transition-state theory with Eckart tunneling on PBE0-D3(BJ)//ωB97X-D3(BJ) run on the gas-phase ligand exchange SiHCl3 + AlI3 → SiCl3I + AlHI2 (remark: not checked against measurements) finished: log10 of the bimolecular rate constant in cm³/(molecule·s) at 100 °C (high-pressure limit) = -26.1, log10 of the bimolecular rate constant in cm³/(molecule·s) at 200 °C (high-pressure limit) = -23.8, log10 of the bimolecular rate constant in cm³/(molecule·s) at 300 °C (high-pressure limit) = -22.4, log10 of the bimolecular rate constant in cm³/(molecule·s) at 400 °C (high-pressure limit) = -21.3
transition-state theory with Eckart tunneling on r2SCAN-D4//ωB97X-D3(BJ) run on WOF₄ + BH₃ → WH(O)F₃ + BH₂F (gas-phase ligand exchange) (remark: not checked against measurements; in ωB97M-V at 300 °C it's limited by collisions, so only an upper bound; overstated, as the saddle lies below the reactants; a second search found a slower path, over a saddle) finished: log10 of the bimolecular rate constant in cm³/(molecule·s) at 100 °C (high-pressure limit) = -9.5, log10 of the bimolecular rate constant in cm³/(molecule·s) at 200 °C (high-pressure limit) = -9.8, log10 of the bimolecular rate constant in cm³/(molecule·s) at 300 °C (high-pressure limit) = -10.1, log10 of the bimolecular rate constant in cm³/(molecule·s) at 400 °C (high-pressure limit) = -10.4
transition-state theory with Eckart tunneling on PW6B95-D3(BJ)//ωB97X-D3(BJ) run on the gas-phase reaction SiCl(CH3)3 + Si(NH2)(OSiH3)3 → Si(CH3)3(NHSi(OSiH3)3) + HCl, second reactant: a molecular model of an amino group on oxide; surface modeled: silicon oxynitride (remark: not checked against measurements) finished: log10 of the bimolecular rate constant in cm³/(molecule·s) at 100 °C (high-pressure limit) = -28.0, log10 of the bimolecular rate constant in cm³/(molecule·s) at 200 °C (high-pressure limit) = -25.8, log10 of the bimolecular rate constant in cm³/(molecule·s) at 300 °C (high-pressure limit) = -24.4, log10 of the bimolecular rate constant in cm³/(molecule·s) at 400 °C (high-pressure limit) = -23.3
transition-state theory with Eckart tunneling on ωB97M-V//ωB97X-D3(BJ) run on the gas-phase reaction HfCl4 + Si(OH)(CH3)(OSiH3)2 → Hf(OSi(CH3)(OSiH3)2)Cl3 + HCl, second reactant: a molecular model of a silanol beside a methyl; surface modeled: a low-k organosilicate (remark: not checked against measurements; another of the model's groups binds in the highest saddle, which may lie too low; overstated, as the saddle lies below the reactants) finished: log10 of the bimolecular rate constant in cm³/(molecule·s) at 100 °C (high-pressure limit) = -12.8, log10 of the bimolecular rate constant in cm³/(molecule·s) at 200 °C (high-pressure limit) = -13.6, log10 of the bimolecular rate constant in cm³/(molecule·s) at 300 °C (high-pressure limit) = -14.1, log10 of the bimolecular rate constant in cm³/(molecule·s) at 400 °C (high-pressure limit) = -14.4
transition-state theory with Eckart tunneling on PW6B95-D3(BJ)//ωB97X-D3(BJ) run on the gas-phase oxidative addition Co(CO)2(NO) + CH4 → CoH(CH3)(CO)2(NO) (remark: the same calculation in ωB97M-V missed its lab check on rates; spin-contaminated; may be far slower at low pressure) finished: log10 of the bimolecular rate constant in cm³/(molecule·s) at 100 °C (high-pressure limit) = -32.8, log10 of the bimolecular rate constant in cm³/(molecule·s) at 200 °C (high-pressure limit) = -28.6, log10 of the bimolecular rate constant in cm³/(molecule·s) at 300 °C (high-pressure limit) = -25.9, log10 of the bimolecular rate constant in cm³/(molecule·s) at 400 °C (high-pressure limit) = -23.9
transition-state theory with Eckart tunneling on PW6B95-D3(BJ)//ωB97X-D3(BJ) run on the gas-phase ligand exchange TaBr5 + SiH3N(CH3)2 → Ta(N(CH3)2)Br4 + SiH3Br (remark: not checked against measurements) finished: log10 of the bimolecular rate constant in cm³/(molecule·s) at 100 °C (high-pressure limit) = -18.6, log10 of the bimolecular rate constant in cm³/(molecule·s) at 200 °C (high-pressure limit) = -18.2, log10 of the bimolecular rate constant in cm³/(molecule·s) at 300 °C (high-pressure limit) = -17.8, log10 of the bimolecular rate constant in cm³/(molecule·s) at 400 °C (high-pressure limit) = -17.6
transition-state theory with Eckart tunneling on PBE0-D3(BJ)//ωB97X-D3(BJ) run on gas-phase abstraction reaction of MoO₂Br₂ with CH₃ to give MoO₂Br and CH₃Br (remark: not checked against measurements) finished: log10 of the bimolecular rate constant in cm³/(molecule·s) at 100 °C (high-pressure limit) = -17.2, log10 of the bimolecular rate constant in cm³/(molecule·s) at 200 °C (high-pressure limit) = -16.2, log10 of the bimolecular rate constant in cm³/(molecule·s) at 300 °C (high-pressure limit) = -15.6, log10 of the bimolecular rate constant in cm³/(molecule·s) at 400 °C (high-pressure limit) = -15.2
transition-state theory with Eckart tunneling on PBE0-D3(BJ)//ωB97X-D3(BJ) run on gas-phase reaction NH3 + cyclo[OSiH2OSiH2] → NH2SiH2OSiH2OH, second reactant: a molecular model of a siloxane ring of two Si; surface modeled: silica (remark: not checked against measurements) finished: log10 of the bimolecular rate constant in cm³/(molecule·s) at 100 °C (high-pressure limit) = -17.8, log10 of the bimolecular rate constant in cm³/(molecule·s) at 200 °C (high-pressure limit) = -16.7, log10 of the bimolecular rate constant in cm³/(molecule·s) at 300 °C (high-pressure limit) = -16.0, log10 of the bimolecular rate constant in cm³/(molecule·s) at 400 °C (high-pressure limit) = -15.5
transition-state theory with Eckart tunneling on r2SCAN-D4//ωB97X-D3(BJ) run on the gas-phase oxidative addition Ni(CO)3 + CH3OH → NiH(CH3O)(CO)3 (remark: the same calculation in ωB97M-V missed its lab check on rates; a far lower saddle may exist; may be far slower at low pressure) finished: log10 of the bimolecular rate constant in cm³/(molecule·s) at 100 °C (high-pressure limit) = -34.3, log10 of the bimolecular rate constant in cm³/(molecule·s) at 200 °C (high-pressure limit) = -29.9, log10 of the bimolecular rate constant in cm³/(molecule·s) at 300 °C (high-pressure limit) = -27.0, log10 of the bimolecular rate constant in cm³/(molecule·s) at 400 °C (high-pressure limit) = -24.9
transition-state theory with Eckart tunneling on PW6B95-D3(BJ)//ωB97X-D3(BJ) run on gas-phase reaction HfCl4 + Si(CH3)(OSiH3)3 → Hf(CH3)Cl3 + SiCl(OSiH3)3, second reactant: a molecular model of a methyl; surface modeled: a low-k organosilicate (remark: not checked against measurements; another of the model's groups binds in the highest saddle, which may lie too low) finished: log10 of the bimolecular rate constant in cm³/(molecule·s) at 100 °C (high-pressure limit) = -33.4, log10 of the bimolecular rate constant in cm³/(molecule·s) at 200 °C (high-pressure limit) = -29.8, log10 of the bimolecular rate constant in cm³/(molecule·s) at 300 °C (high-pressure limit) = -27.3, log10 of the bimolecular rate constant in cm³/(molecule·s) at 400 °C (high-pressure limit) = -25.6
transition-state theory with Eckart tunneling on ωB97M-V//ωB97X-D3(BJ) run on gas-phase reaction CH3C(O)OH + Si(NH2)(OSiH3)3 → NH3 + Si(OSiH3)3(OC(O)(CH3)), second reactant: a molecular model of an amino group on oxide; surface modeled: silicon oxynitride (remark: not checked against measurements; overstated, as the saddle lies below the reactants) finished: log10 of the bimolecular rate constant in cm³/(molecule·s) at 100 °C (high-pressure limit) = -15.8, log10 of the bimolecular rate constant in cm³/(molecule·s) at 200 °C (high-pressure limit) = -16.1, log10 of the bimolecular rate constant in cm³/(molecule·s) at 300 °C (high-pressure limit) = -16.2, log10 of the bimolecular rate constant in cm³/(molecule·s) at 400 °C (high-pressure limit) = -16.3
transition-state theory with Eckart tunneling on PBE0-D3(BJ)//ωB97X-D3(BJ) run on HfI₄ + SiH₂Cl₂ → HfClI₃ + SiH₂ClI (gas-phase ligand exchange) (remark: not checked against measurements) finished: log10 of the bimolecular rate constant in cm³/(molecule·s) at 100 °C (high-pressure limit) = -24.6, log10 of the bimolecular rate constant in cm³/(molecule·s) at 200 °C (high-pressure limit) = -22.5, log10 of the bimolecular rate constant in cm³/(molecule·s) at 300 °C (high-pressure limit) = -21.1, log10 of the bimolecular rate constant in cm³/(molecule·s) at 400 °C (high-pressure limit) = -20.0
transition-state theory with Eckart tunneling on ωB97M-V//ωB97X-D3(BJ) run on gas-phase silylation reaction Rh(CH₂CHCH₂)₃ + SiH₄ → Rh(CH₂CHCH₂)₂(SiH₃) + CH₃CHCH₂ (remark: not checked against measurements; part of the path wasn't followed, so the barrier may be higher) finished: log10 of the bimolecular rate constant in cm³/(molecule·s) at 100 °C (high-pressure limit) = -21.5, log10 of the bimolecular rate constant in cm³/(molecule·s) at 200 °C (high-pressure limit) = -19.8, log10 of the bimolecular rate constant in cm³/(molecule·s) at 300 °C (high-pressure limit) = -18.7, log10 of the bimolecular rate constant in cm³/(molecule·s) at 400 °C (high-pressure limit) = -17.8
transition-state theory with Eckart tunneling on PBE0-D3(BJ)//ωB97X-D3(BJ) run on vapor-phase SiCl₂ insertion into a bond of SiH₂I₂ producing SiH₂ISiCl₂I (remark: the same calculation in ωB97M-V missed its lab check on rates; may be far slower at low pressure) finished: log10 of the bimolecular rate constant in cm³/(molecule·s) at 100 °C (high-pressure limit) = -16.4, log10 of the bimolecular rate constant in cm³/(molecule·s) at 200 °C (high-pressure limit) = -16.1, log10 of the bimolecular rate constant in cm³/(molecule·s) at 300 °C (high-pressure limit) = -15.9, log10 of the bimolecular rate constant in cm³/(molecule·s) at 400 °C (high-pressure limit) = -15.8
transition-state theory with Eckart tunneling on r2SCAN-D4//ωB97X-D3(BJ) run on gas-phase silylation reaction ZnCl₂ + SiH₄ → Zn(SiH₃)Cl + HCl (remark: not checked against measurements) finished: log10 of the bimolecular rate constant in cm³/(molecule·s) at 100 °C (high-pressure limit) = -29.2, log10 of the bimolecular rate constant in cm³/(molecule·s) at 200 °C (high-pressure limit) = -25.5, log10 of the bimolecular rate constant in cm³/(molecule·s) at 300 °C (high-pressure limit) = -23.0, log10 of the bimolecular rate constant in cm³/(molecule·s) at 400 °C (high-pressure limit) = -21.2
transition-state theory with Eckart tunneling on r2SCAN-D4//ωB97X-D3(BJ) run on gas-phase abstraction Al(CH3CH(CH3)O)(CH3)2 + CH3 → Al(CH3C(CH3)O)(CH3)2 + CH4 finished: log10 of the bimolecular rate constant in cm³/(molecule·s) at 100 °C (high-pressure limit) = -15.1, log10 of the bimolecular rate constant in cm³/(molecule·s) at 200 °C (high-pressure limit) = -14.7, log10 of the bimolecular rate constant in cm³/(molecule·s) at 300 °C (high-pressure limit) = -14.4, log10 of the bimolecular rate constant in cm³/(molecule·s) at 400 °C (high-pressure limit) = -14.2
transition-state theory with Eckart tunneling on ωB97M-V//ωB97X-D3(BJ) run on the gas-phase abstraction Si(OCH3)4 + H → Si(OCH2)(OCH3)3 + H2 finished: log10 of the bimolecular rate constant in cm³/(molecule·s) at 100 °C (high-pressure limit) = -14.3, log10 of the bimolecular rate constant in cm³/(molecule·s) at 200 °C (high-pressure limit) = -13.5, log10 of the bimolecular rate constant in cm³/(molecule·s) at 300 °C (high-pressure limit) = -13.0, log10 of the bimolecular rate constant in cm³/(molecule·s) at 400 °C (high-pressure limit) = -12.5
transition-state theory with Eckart tunneling on PW6B95-D3(BJ)//ωB97X-D3(BJ) run on the gas-phase protolysis SiHCl3 + CH3OH → SiCl3OCH3 + H2 (remark: the same calculation in ωB97M-V missed its lab check on rates) finished: log10 of the bimolecular rate constant in cm³/(molecule·s) at 100 °C (high-pressure limit) = -30.1, log10 of the bimolecular rate constant in cm³/(molecule·s) at 200 °C (high-pressure limit) = -26.9, log10 of the bimolecular rate constant in cm³/(molecule·s) at 300 °C (high-pressure limit) = -24.7, log10 of the bimolecular rate constant in cm³/(molecule·s) at 400 °C (high-pressure limit) = -23.1
transition-state theory with Eckart tunneling on ωB97M-V//ωB97X-D3(BJ) run on gas-phase silylation Ru(Me-amd)2(CO)2 + SiH4 → Ru(Me-amd)(SiH3)(CO)2 + HMe-amd, HMe-amd: N,N'-dimethylacetamidine, Me-amd: N,N'-dimethylacetamidinate (remark: not checked against measurements) finished: log10 of the bimolecular rate constant in cm³/(molecule·s) at 100 °C (high-pressure limit) = -23.2, log10 of the bimolecular rate constant in cm³/(molecule·s) at 200 °C (high-pressure limit) = -21.3, log10 of the bimolecular rate constant in cm³/(molecule·s) at 300 °C (high-pressure limit) = -20.0, log10 of the bimolecular rate constant in cm³/(molecule·s) at 400 °C (high-pressure limit) = -19.1
transition-state theory with Eckart tunneling on PW6B95-D3(BJ)//ωB97X-D3(BJ) run on gas-phase ligand exchange Ir(EtCp)(chd) + AlCl3 → Ir(chd)Cl + Al(EtCp)Cl2, chd: 1,3-cyclohexadiene (remark: not checked against measurements; in ωB97M-V at 300 °C it's limited by the products' separation, so only an upper bound) finished: log10 of the bimolecular rate constant in cm³/(molecule·s) at 100 °C (high-pressure limit) = -27.8, log10 of the bimolecular rate constant in cm³/(molecule·s) at 200 °C (high-pressure limit) = -23.7, log10 of the bimolecular rate constant in cm³/(molecule·s) at 300 °C (high-pressure limit) = -20.9, log10 of the bimolecular rate constant in cm³/(molecule·s) at 400 °C (high-pressure limit) = -19.0
transition-state theory with Eckart tunneling on ωB97M-V//ωB97X-D3(BJ) run on gas-phase ligand exchange Rh(hfac)(CO)2 + Al(CH3)3 → Rh(CH3)(CO)2 + Al(hfac)(CH3)2, hfac: hexafluoroacetylacetonate (remark: not checked against measurements; one step's saddle wasn't found in DFT; overstated, as the saddle lies below the reactants) finished: log10 of the bimolecular rate constant in cm³/(molecule·s) at 100 °C (high-pressure limit) = -13.8, log10 of the bimolecular rate constant in cm³/(molecule·s) at 200 °C (high-pressure limit) = -14.1, log10 of the bimolecular rate constant in cm³/(molecule·s) at 300 °C (high-pressure limit) = -14.3, log10 of the bimolecular rate constant in cm³/(molecule·s) at 400 °C (high-pressure limit) = -14.4
transition-state theory with Eckart tunneling on r2SCAN-D4//ωB97X-D3(BJ) run on homogeneous gas reaction in which Pt(CH₃)₂ oxidatively adds CH₃CH₂I to afford Pt(C₂H₅)(CH₃)₂I (remark: the same calculation in ωB97M-V missed its lab check on rates; overstated, as the saddle lies below the reactants; may be far slower at low pressure; backside and radical paths weren't searched) finished: log10 of the bimolecular rate constant in cm³/(molecule·s) at 100 °C (high-pressure limit) = -10.6, log10 of the bimolecular rate constant in cm³/(molecule·s) at 200 °C (high-pressure limit) = -11.5, log10 of the bimolecular rate constant in cm³/(molecule·s) at 300 °C (high-pressure limit) = -12.1, log10 of the bimolecular rate constant in cm³/(molecule·s) at 400 °C (high-pressure limit) = -12.5
transition-state theory with Eckart tunneling on ωB97M-V//ωB97X-D3(BJ) (ωB97X-V for some structures) run on gas-phase oxidative addition Ru(cymene) + H2O → RuH(cymene)(OH), cymene: p-cymene (remark: this method missed its lab check on rates; needs a change of spin, so may be far slower; may be far slower at low pressure) finished: decadic logarithm of the infinite-pressure rate coefficient in cm³ s⁻¹ molecule⁻¹ for the triplet route at 100 °C = -18.9, decadic logarithm of the infinite-pressure rate coefficient in cm³ s⁻¹ molecule⁻¹ for the triplet route at 200 °C = -17.8, decadic logarithm of the infinite-pressure rate coefficient in cm³ s⁻¹ molecule⁻¹ for the triplet route at 300 °C = -17.0, decadic logarithm of the infinite-pressure rate coefficient in cm³ s⁻¹ molecule⁻¹ for the triplet route at 400 °C = -16.5
transition-state theory with Eckart tunneling on r2SCAN-D4//ωB97X-D3(BJ) run on homogeneous gas reaction in which Co(CO)₃ oxidatively adds CH₃CH₂I to afford Co(C₂H₅)I(CO)₃ (remark: the same calculation in ωB97M-V missed its lab check on rates; may be far slower at low pressure; backside and radical paths weren't searched) finished: log10 of the bimolecular rate constant in cm³/(molecule·s) at 100 °C (high-pressure limit) = -17.2, log10 of the bimolecular rate constant in cm³/(molecule·s) at 200 °C (high-pressure limit) = -16.7, log10 of the bimolecular rate constant in cm³/(molecule·s) at 300 °C (high-pressure limit) = -16.3, log10 of the bimolecular rate constant in cm³/(molecule·s) at 400 °C (high-pressure limit) = -16.0